| formula | space group | method | incompressibility [GPa] |
|---|---|---|---|
| Ti3Nb3W2Al4 | I4/mmm | MACE-MPA-0 (machine-learned potential) | 169 |